compound, system, functional, hole mass (harmonic mean over directions) [m_e], energy relative to the unstrained cell [meV/atom], "mean in-plane stress, positive in tension [GPa]"
trirutile Ta2MgO6, "under biaxial strain of -4.5% in the (001) plane, other dimensions fixed", PBEsol, 1.700, 67.11, -23.31